When perovskite LaScO3 ((111) film at -2% biaxial strain, space group P21/c, pseudocubic axes a ≤ b ≤ c, single domain at 0 K and fixed strain) is calculated with PBEsol (remark: not checked against measurements), the ΔD/(ε0 ΔE) normal to the film between E = ±1 MV/cm is 29.8, the induced OOP polarization at a bias field of 1 MV/cm is 2.55 μC/cm² and the volumetric energy storage density (ESD) at 1 MV/cm applied across the film thickness is 1.28 J/cm³.
When Cr_Si in 4H-SiC (4H polytype, charge -2, spin 2, on the quasi-cubic site of Si, about C3v symmetry, nucleus: Cr with 4 C at 2.05 to 2.07 Å, part of the defect and with the most spin) is calculated with PBEsol on HSE06 geometries, the local spin population from Voronoi analysis is 3.013 electrons.
We ran r²SCAN with half a core hole on an O atom (neighbours Ga at 1.84 Å (which has 4 O), Ga at 1.84 Å (4 O), Zn at 1.93 Å (4 O)) in low-density a-InGaZnO4 model with ρ = 5.53 g·cm⁻³ (undefected host, quenched structure no. 3, broadening width 1 eV, energies corrected to reproduce the experimental peak in ZnO) (remark: not checked against measurements; a learned potential made the glass) and found that its maximum cross-section σ_max of the 1st of 4 O K-edge absorption peaks is 1.26 Mb, its absolute height of the 2nd of 4 peaks in the oxygen K-edge absorption spectrum is 1.00 Mb, its O K-edge XANES peak cross-section (peak 3 of 4) is 0.66 Mb and its O K-edge XAS intensity at the top of peak 4 of 4 (as a cross section) is 0.54 Mb.
We ran PBEsol on the coincidence interface of Ru(0001) with bcc Ta(110) (6:5 coincidence cell, rotation angle 19.5°, Ta strained by 0.2% and -1.8%) (remark: not checked against measurements; an idealized interface) and found that its W_sep for cleavage within the Ru, interfacial Ru layer left on the interface is 5.26 J/m2.
We ran ωB97M-V/C-PCM//B3LYP-D4 on the aqueous cleavage of the Si-Si bond of SiH2(OH)-SiH2BH3⁻ (a cluster model of boron-doped silicon) by HF2⁻ (microsolvated by 3 extra waters, 1 mol/L etchant, associative route) (remark: this method missed its lab check; continuum solvation is poor at so high a charge) and found that its reactant-complex free energy at 25 °C, referenced to the free reactants is 26.5 kJ/mol, its ΔG(separated reactants → intermediate adduct) at 25 °C is 53.5 kJ/mol, its ΔG(TS2) vs. separated reactants (Si–Si cleavage, 2 H transfers, 25 °C) is 141.8 kJ/mol and its Gibbs free energy change from the separated reactants to the product complex at 25 °C is -104.7 kJ/mol.
We ran r²SCAN+rVV10 on a full inhibitor layer of octylphosphonic acid (bound by OctPO3H2 + NH2* → PC8H18O3* + NH3) on a-Si3N4 slab terminated by NH2 (4.3 nm⁻²) and NH (4.3 nm⁻²) (in-plane cell area 1.16 nm², areal density of 4.3 molecules/nm²) (remark: this method missed its lab check on layers' densities and losses; one patch of a glass that a learned potential made; the slab has a lower form) and found that its reaction energy per molecule, averaged over the layer is -1.71 eV and its ΔE for re-adding the most weakly bound molecule to the layer is -1.69 eV.
When the gas-phase electron-impact dissociative ionization AsH(OH) + e⁻ → H⁺ + As(OH) + 2e⁻ is calculated with r²SCAN-D4//ωB97X-D3(BJ) (remark: not checked against measurements), the thermochemical reaction threshold ΔE(0 K) is 16.42 eV.
When the gas-phase dissociation ZnEt2(PMe3) → ZnEt2 + PMe3 is calculated with B2GP-PLYP-D3(BJ)//ωB97X-D3(BJ) (remark: not checked against measurements), the bond strength (BDE, 0 K) is 0.38 eV.
When an O vacancy near the interface of orthorhombic Hf0.5Zr0.5O2(100) on amorphous SiO2 (0.7 Å into the orthorhombic Hf0.5Zr0.5O2 from interface 1, total charge 0, reaction: the O vacancy + H2 → 2 H on its cations) is calculated with RPBE (remark: one path at one site in one model; the start was held apart, and is no minimum; the H2 is bound to the site; not checked against measurements), the ΔE = E_final − E_initial is -1.82 eV.
When the unimolecular decomposition of GaBr2I(g) to GaBrI(g) and Br(g) is calculated with B2GP-PLYP-D3(BJ)//ωB97X-D3(BJ) (remark: not checked against measurements), the bond strength (BDE, 0 K) is 3.45 eV.
We ran RPBE ΔSCF on r²SCAN+rVV10 geometries on a C atom (bonded to H, 2 C and Zr; one of 5 alike) of intact adsorbed ZrCp(NMe2)3 on bare Mo(110) (coverage 0.89 per nm²) (remark: not checked against measurements; the hole is probably overscreened in this small cell; a charge-transfer final state, so the main line may lie higher) and found that its core-level C 1s binding-energy shift (relative to C bonded to H, 2 C and Zr in gaseous ZrCp(NMe2)3, after adding the adsorbate-free surface's work function) is -0.22 eV.
When L21 Ni2CuSn (r2SCAN-relaxed structure) is calculated with r²SCAN + SOC + Boltzmann transport with a constant mean free path (remark: not checked against measurements; the lattice has imaginary phonons at 295 K in one or more functionals), the Δρ⊥/ρ0 (orbital, averaged over three axes, Bλ = 100 T·nm) is 0.56 %, the Δρ⊥/ρ0 (orbital, averaged over three axes, Bλ = 1000 T·nm) is 16 %, the longitudinal Lorentz-force magnetoresistance Δρ/ρ0 (three-axis mean, B × mean free path = 100 T nm) is 0.14 % and the longitudinal Lorentz-force magnetoresistance Δρ/ρ0 (three-axis mean, B × mean free path = 1000 T nm) is 4.6 %.
We ran ωB97X-D3(BJ) on gaseous GaMe3(NH3) (name: amminetrimethylgallium) and found that its net atomic charge of gallium in the Hirshfeld scheme is 0.40 e, its Hirshfeld group charge of each methyl ligand is -0.22 e and its Hirshfeld charge of the ammine ligand is 0.28 e.
When the reaction Si-H + NH3 → Si-NH2 + H2 of one molecule with one Si-H bond in hydrogenated amorphous silicon nitride (SiN:H) with 20% H (modelled as Si44N62H26) (lowest found in a search over such bonds) is calculated with rev-vdW-DF2 on r²SCAN+rVV10 geometries (remark: barely checked against measurements; the glass is a bond-switching model; probably about 0.2 eV too low, to judge by coupled cluster on molecules), the ΔE‡ (relative to the separated gas molecule and glass) is 0.78 eV.
When a rearranged model of OH-containing a-SiO2 with HCl adsorbed at an areal density of 0.7 nm⁻² (periodic surface cell, 1.45 nm² in area) is calculated with HSE06//r²SCAN+rVV10 (remark: one patch of a glass that a learned potential made), the vacuum-level shift ΔE_vac from the unmodified surface, with the slab-interior potential as reference is 0.28 eV.
We ran r²SCAN+rVV10 with PBEsol's Born charges and ε∞ on B1 MgO with 4 substitutional Ca on the Mg sublattice per 16-formula-unit supercell (one stress-free quasi-random supercell, space group: P1, pseudocubic axes: a ≤ b ≤ c, single domain, temperature: 0 K, strain: fixed) (remark: not checked against measurements; r2SCAN+rVV10 misses the rise in permittivity seen in real (Be,Mg)O films) and found that its effective k value along c over ±1 MV/cm is 15.6, its ΔPc at 1 MV/cm is 1.29 μC/cm² and its volumetric capacitive energy density at 1 MV cm⁻¹ along c is 0.65 J/cm³.
We ran r2SCAN on interstitial B at the coincidence interface of tetragonal MoSi2(110) with Ta-terminated WC-type TaN(0001) (one solute atom per 0.71 nm², matched at 4:9 surface cells, rotated by 0.1°, TaN strained by 2.8% and 2.5%) (remark: not checked against measurements; an idealized interface, with no sites tried inside the TaN) and found that its segregation energy of the most favorable segregation site, with respect to an interstitial site in bulk MoSi2 (negative for binding) is -2.21 eV.
When a C atom (bonded to 2 H and 2 C; one of 2 alike) of intact adsorbed (benzene)(1,3-cyclohexadiene)ruthenium on bare Ru(0001) (coverage 0.99 per nm²) is calculated with r²SCAN+rVV10 (remark: partly dissociated, with a bond stretched by over 18%; at best metastable, as a reacted form is lower), the C-H bond length (min) is 1.09 Å, the length of the longest carbon–hydrogen bond is 1.10 Å, the smallest bond length d(C–C) is 1.52 Å, the longest C–C bond length is 1.53 Å and the vertical distance above the highest heavy atom of the adsorbate-free surface is 4.4 Å.
When the gas-phase dissociation Si(OH)(OEt) → Si(OH) + OEt is calculated with CCSD(T)//ωB97X-D3(BJ) (remark: not checked against measurements; a structure keeps a stray imaginary mode), the bond strength (BDE, 0 K) is 4.86 eV.
When SiHCl3 on an a-Al2O3 surface with an OH density of 7.2 nm⁻² (undissociated, 0.90 molecules/nm²) is calculated with rev-vdW-DF2//r²SCAN+rVV10 (remark: not checked against measurements; one small patch, and a learned potential made the glass; the surface is metastable, as it has a lower form; at best metastable, as a reacted form is lower in r2SCAN+rVV10; a bond of the surface opens), the adsorption energy E_ads (negative = exothermic) is -0.85 eV.
We ran harmonic transition-state theory on r²SCAN+rVV10//rev-vdW-DF2 on H2O* → OH* + H* on W(110) (remark: the same calculation in rev-vdW-DF2 missed its lab check on barriers) and found that its log10 kf(200 °C) in s⁻¹ is 9.3, its log10 kf(300 °C) in s⁻¹ is 9.8, its log10 kf(400 °C) in s⁻¹ is 10.2, its log10 kb (s⁻¹ per site, unit coverages) at 300 °C is -3.3 and its log10 of the probability of reaction per surface impingement from the gas at 300 °C is 0.0.
When a single gas-phase pair of neutral C and Tc atoms (collision: head-on, energy: CM frame, electronic state: lowest found) is calculated with scalar-relativistic LDA (remark: not checked against measurements), the r_min at 1 eV is 1.212 Å, the r_min at 3 eV is 1.182 Å, the r_min at 10 eV is 1.104 Å, the r_min at 30 eV is 0.979 Å, the r_min at 100 eV is 0.795 Å and the r_min at 300 eV is 0.602 Å.
When N_O in bixbyite In2O3 in Ia-3, No. 206 (net charge +3 e, 2 unpaired e⁻, N relaxed away from the ideal site) is calculated with r2SCAN, the N displacement from the ideal lattice site is 0.90 Å.
We ran ωB97M-V/SMD//B3LYP-D4 on the initial intermediate in the rupture of the Si-N bond of Si(NHSiH3)(NH2)2-NH2, a molecular model of silicon nitride, by the OH⁻ anion in water (3 further explicit waters, etchant at 1 mol/L, associative path; at this point: adduct) and found that its bond order (Wiberg) of the Si–N linkage to the departing fragment is 0.70, its intrinsic atomic orbital partial charge on the central silicon atom is 1.70 e, its charge of the departing N atom in the intrinsic atomic orbital basis is -0.99 e and its Si–O Wiberg index for the newly created bond is 0.50.